Calculated properties

a (010)-oriented thallium metavanadate surface [Pbcm] (thickness t = 21.9 Å) was studied in PET-MAD-S 1.6 (machine-learned potential), where its surface energy equals 0.27 J/m2.

Within DFT (r2SCAN), the (11-20) surface of w-BN [P63mc] (12.8 Å film) is found to have a surface energy of 2.39 J/m2.

Within DFT (PBEsol), a (10-10)-oriented ε-tantalum nitride surface [P-62m] (thickness t = 7.5 Å) is found to have a surface energy of 3.01 J/m2.

a (001)-oriented N₃Sc₂Y surface [Cmcm] (thickness t = 4.7 Å) was studied in DFT (r2SCAN), where its surface energy equals 1.11 J/m2.

a (110)-oriented cubic gallium arsenide surface (thickness t = 12.2 Å) was studied in DFT (PBE), where its surface energy equals 0.57 J/m2. Experiment gives it a surface energy of 0.86 J/m² (zinc-blende, (110) face).

a (0001)-oriented gadolinium chloride surface [P6₃/m] (thickness t = 4.0 Å) was studied in DFT (r2SCAN) (remark: doubtful: it includes the strain energy of another functional's geometry), where its surface energy equals 0.06 J/m2.

a (100)-oriented Au₃CuSn₄ surface [C2/m] (thickness t = 16.2 Å) was studied in PET-OMAD-S (machine-learned potential), where its surface energy equals 0.96 J/m2.

Within DFT (PBEsol), a (110)-oriented NbSi₄Ti surface [F222] (thickness t = 6.2 Å) is found to have a surface energy of 2.69 J/m2.

Within DFT (PBEsol), a (010)-oriented AgF₄H₂Na surface [C2/m] (thickness t = 5.3 Å) is found to have a surface energy of 0.22 J/m2.

a (111)-oriented cobalt surface [Fm-3m] (thickness t = 6.1 Å) was studied in MACE-MPA-0 (machine-learned potential), where its surface energy equals 2.26 J/m2. In experiments on Co (Fm-3m), the mean surface energy is 1.95 J/m² (solid at melting point).

Within PBE+D3, the (11-20) surface of BAlP2 [R3m] (5.3 Å film) (remark: doubtful: it includes the strain energy of another functional's geometry) is found to have a surface energy of 0.89 J/m2.

Within MACE-MPA-0+D3(BJ) (machine-learned potential), a (100)-oriented HfSe₄Zr surface [I-4m2] (thickness t = 5.3 Å) is found to have a surface energy of 0.37 J/m2.

Within DFT (r2SCAN), a (11-20)-oriented GaIn₄P₅ surface [R3m] (thickness t = 6.1 Å) is found to have a surface energy of 0.76 J/m2.

a (10-10)-oriented Mn₃Pt surface [P6₃/mmc] (thickness t = 8.9 Å) was studied in DFT (r2SCAN) (remark: doubtful), where its surface energy equals 2.71 J/m2.

a (11-20)-oriented AlN₂Y surface [R3m] (thickness t = 6.8 Å) was studied in DFT-LDA (remark: doubtful: it includes the strain energy of another functional's geometry), where its surface energy equals 1.11 J/m2.

Within MACE-MPA-0 (machine-learned potential), a (001)-oriented Ni₃Sn₄ surface [C2/m] (thickness t = 5.0 Å) is found to have a surface energy of 0.80 J/m2.

Within PET-OMAD-S (machine-learned potential), a (11-20)-oriented CuPSr surface [P6₃/mmc] (thickness t = 8.3 Å) is found to have a surface energy of 1.00 J/m2.

a (010)-oriented CaHfSi₂ surface [Amm2] (thickness t = 4.0 Å) was studied in DFT (PBEsol) (remark: doubtful: it includes the strain energy of another functional's geometry), where its surface energy equals 1.72 J/m2.

Within DFT (PBE), a (110)-oriented Se₄SnTi surface [Imma] (thickness t = 7.8 Å) (remark: doubtful: it includes the strain energy of another functional's geometry) is found to have a surface energy of 0.18 J/m2.

a (010)-oriented NbP₂Ta surface [Imm2] (thickness t = 10.0 Å) was studied in PET-MAD-S 1.6 (machine-learned potential), where its surface energy equals 2.77 J/m2.

Within PBE+D3(BJ), a (010)-oriented Mg₅O₆Zn surface [Cmmm] (thickness t = 19.0 Å) (remark: doubtful: it includes the strain energy of another functional's geometry) is found to have a surface energy of 1.35 J/m2.

a (100)-oriented ThCr2Si2-type As₂LaPd₂ surface (thickness t = 8.5 Å) was studied in DFT-LDA, where its surface energy equals 1.31 J/m2.

Within DFT (PBEsol), the (11-20) surface of MgZnO2 [P3m1] (8.2 Å film) is found to have a surface energy of 1.24 J/m2.

Within WC, a (010)-oriented GeMoSi₃W surface [Amm2] (thickness t = 6.8 Å) (remark: doubtful: it includes the strain energy of another functional's geometry) is found to have a surface energy of 2.30 J/m2.

a (010)-oriented AlBN₂ surface [Pmc2₁] (thickness t = 5.0 Å) was studied in DFT (r2SCAN), where its surface energy equals 1.76 J/m2.

Within PET-OMAD-S (machine-learned potential), a (010)-oriented Al₃InN₄ surface [Cm] (thickness t = 8.0 Å) is found to have a surface energy of 1.89 J/m2.

Within DFT-LDA, a (0001)-oriented Fe₂Ni surface [P-3m1] (thickness t = 12.1 Å) (remark: doubtful: it includes the strain energy of another functional's geometry) is found to have a surface energy of 3.22 J/m2.

Within DFT-LDA, a (110)-oriented AlInP₂ surface [Pmc2₁] (thickness t = 10.4 Å) (remark: doubtful: it includes the strain energy of another functional's geometry) is found to have a surface energy of 0.80 J/m2.

Within DFT (PBE), a (100)-oriented MoSi₄W surface [Cmmm] (thickness t = 4.6 Å) is found to have a surface energy of 2.17 J/m2.

Within DFT (r2SCAN), the (110) surface of Ta3MoCo2 [Fmm2] (8.5 Å film) (remark: doubtful: it includes the strain energy of another functional's geometry) is found to have a surface energy of 3.06 J/m2.

Within MS2, the (100) surface of orthorhombic OsB2 [Pmmn] (4.3 Å film) (remark: doubtful: it includes the strain energy of another functional's geometry) is found to have a surface energy of 3.12 J/m2.

a (101)-oriented indium monotelluride surface [I4/mcm] (thickness t = 8.1 Å) was studied in SevenNet-0 (machine-learned potential), where its surface energy equals 0.25 J/m2.